First-principles data

Q: What does WC give for N2 O1 Ti6 (#162)?
A: The density of states within about 0.2 eV of the Fermi level is 0.911 states/eV per atom.

Q: What does hybrid DFT (HSE06) give for YAl3N4 (R3m)?
A: The calculated band gap is 3.7 eV.

Q: What does DFT (r2SCAN) give for Cs2 K1 Sc3 Te6 (#12)?
A: The density is 4.728 g/cm³, the mean distance to the nearest neighbour is 3.142 Å, the lattice constant a is 7.523 Å, the lattice constant b is 13.02 Å, the lattice constant c is 8.996 Å and the β of the conventional cell is 106.1 °.

Q: What does hybrid DFT (HSE06) give for N1 V2 Zr1 (#129)?
A: The formation energy is -1.0 eV/atom.

Q: What does SevenNet-l3i5 (machine-learned potential) give for Ta4 Ti3 (#191)?
A: The lowest optical phonon at the zone centre (negative if imaginary) is 61.18 cm⁻¹.

Q: What does HSE12 give for KIn3As2Te2 (P-4m2)?
A: The calculated band gap is 1.1 eV.

Q: What does DFT (r2SCAN) give for P1 Ta1 (#160)?
A: The density of states within about 0.2 eV of the Fermi level is 0.468 states/eV per atom, the mean Fermi velocity is 3.974 10⁵ m/s, the Drude plasma energy (mean over directions) is 4.081 eV, the Drude plasma energy (in the basal plane) is 4.554 eV, the Drude plasma energy (along c) is 2.915 eV and the resistivity times mean free path, ρλ (mean over directions) is 14.76 10⁻¹⁶ Ω m².

Task: estimate the vdW-DF3-opt1 result for Mg1 Rh2 Zn1 Zr2 (#74).
Answer: volume 17 Å³/atom

Q: What does DFT-PBEsol give for Rh1 Sn1 Zr6 (#200)?
A: The density of states within about 0.2 eV of the Fermi level is 1.199 states/eV per atom.

Q: What does HSE06+D3(BJ) give for SiS2 (P21/c)?
A: The calculated band gap is 3.9 eV.

Task: estimate the PET-MAD-S 1.6 (machine-learned potential) result for Al2 As1 Ga2 Sb3 (#25).
Answer: bulk modulus 54 GPa

Q: What does GW (G0W0 from HSE06) give for C1 Si1 (#58)?
A: The calculated band gap is 1.2 eV.
Measurements on C1 Si1 (phase not stated) find a band gap of 3.26 eV.